Calculated properties

When BaPdSn3 in I4mm is calculated with DFT (r2SCAN) (remark: +0.84 eV on another face), the atomic hydrogen adsorption energy minus CO adsorption energy from the r²SCAN meta-GGA is 1.07 eV. When G-phase Al₁₆Ni₇Zr₆ is calculated with DFT (r2SCAN), the atomic hydrogen adsorption energy minus CO adsorption energy from the r²SCAN meta-GGA is 1.77 eV.